Relaxed structures from a DFT study of a free-standing (111) film of 5 cation layers cut from polar orthorhombic (Pca21) Hf0.5Zr0.5O2; polar axis c, Hf and Zr in alternate planes, with 1 HF taken up on each face per 45 Å² cell

They can include metastable forms, forms that only their symmetry keeps from distorting, and reference structures, such as a clean host or a free molecule. Many lattices were held, and may come from another functional. Learned potentials proposed many of the starting structures, and made any amorphous part.

A film (2 F, 2 H, 10 Hf, 40 O and 10 Zr atoms), relaxed in r2SCAN+rVV10:
64
Lattice="7.1419 0 0 3.5415 6.3552 0 0 0 30.1" pbc="T T F"
F 3.496 4.536 7.002
H 1.163 0.001 7.125
O 1.273 0.059 8.08
O 8.58 5.795 8.432
O 3.534 2.417 8.624
O 6.903 2.554 8.889
Zr 3.405 4.742 8.932
Hf 5.18 1.321 9.314
Zr 1.76 1.665 9.335
Hf 7.166 4.619 9.485
O 8.982 3.736 9.996
O 5.144 4.399 9.951
O 3.322 0.26 10.071
O 6.719 0.154 10.267
O 4.788 1.979 11.195
O 1.58 1.551 11.343
O 7.17 4.53 11.551
Zr 3.463 0.489 12.187
Zr 5.307 3.694 12.172
O 3.363 4.502 12.153
Hf 7.149 0.276 12.308
Hf 8.807 3.419 12.316
O 6.939 2.286 12.921
O 5.379 5.792 12.905
O 5.214 0.028 12.989
O 2.984 2.137 13.345
O 5.134 3.529 14.232
O 8.254 4.057 14.165
O 7.213 0.23 14.534
O 3.38 0.153 15.065
Zr 7.025 2.482 15.069
Hf 5.221 5.399 15.225
Zr 8.923 5.726 15.187
Hf 3.586 2.295 15.336
O 5.403 1.457 15.879
O 3.36 4.299 15.868
O 1.619 2.087 15.971
O 6.5 4.11 16.309
O 4.684 6.033 17.103
O 8.709 5.552 17.223
O 3.622 2.251 17.504
Zr 1.779 1.35 18.083
O 6.931 2.146 18.081
Zr 3.447 4.491 18.055
Hf 5.21 1.084 18.28
Hf 7.093 4.299 18.295
O 6.924 6.299 18.818
O 8.934 3.462 18.854
O 5.16 4.082 18.966
O 10.076 6.122 19.289
O 1.622 1.181 20.099
O 4.65 1.719 20.13
O 7.184 4.302 20.524
Hf 8.722 2.971 21.01
Zr 3.448 0.105 21.051
O 3.253 4.116 21.079
Zr 5.307 3.429 21.233
Hf 10.551 6.328 21.243
O 6.961 2.026 21.696
O 5.247 5.524 21.75
O 8.697 6.094 21.966
O 2.721 1.72 22.315
H 3.378 2.134 22.908
F 4.844 3.04 23.098
